DFT results

Formula; System; Theory; Remark; Mean length of the stretching bonds [Å]; Cartesian force constant between the bond's two atoms (along the bond) [eV/Å²]; Hydrogen-bond length from H to Cl [Å]
α-cristobalite SiO₂(101) surface with 4.9 single silanol groups per nm²; band of the O-H stretch of hydrogen-bonded OH bonded to Si (one mode per cell) at the reacting site after the step O-SiMe3* + HfCl4 → O-HfCl3* + SiMe3Cl (earlier: SiMe3(NMe2) binds at O-H and loses NMe2 as HNMe2), simulation cell of 1.6 nm²; r2SCAN+rVV10; the product may have lower forms; 0.969; 45.3; 2.26